First-principles data

Formula  Theory  Log10 of the contact resistivity in Ω cm²
C-on-Si substitution with 7 Ti and 2 Si neighbours in the film of the a-Ti0.50Si0.50-on-Si contact (site 11, sample 7)  a tunnelling model on HSE06 (unrelaxed)  -9.08
In for Si in plane 2 (site 1, with 4 Si as neighbours) at a contact of amorphous Ti0.33Si0.67 on Si, sample 2  a tunnelling model on HSE06+SOC  -8.82
B-on-Si defect in atomic layer 3 (site 1, next to 4 Si atoms) of the Si/amorphous Ti0.50Si0.50 junction, sample 26  a tunnelling model on HSE06+SOC  -8.76
substitutional Se on Si site 1 (1 Ge and 3 Si neighbors) in layer 4 of the a-Ti0.33(Si,Ge)0.67/Si0.5Ge0.5 interface (sample 4)  a tunnelling model on HSE06+SOC  -9.39